Simulation summary

Within r²SCAN with half a core hole, an O atom (neighbours In at 2.05 Å (which has 5 O), Zn at 2.06 Å (4 O), Zn at 2.06 Å (4 O), Zn at 2.09 Å (4 O)) in a-InGaZnO4 at a low density of 5.24 g/cm³ (pristine structure from quench run 4, 1 eV line broadening, absolute energy scale set by the measured peak of ZnO) (remark: not checked against measurements; a learned potential made the glass) is found to have an O K-edge XAS peak cross-section (1st of 2 peaks) of 1.29 Mb and an absolute height of the 2nd of 2 peaks in the oxygen K-edge absorption spectrum of 0.45 Mb.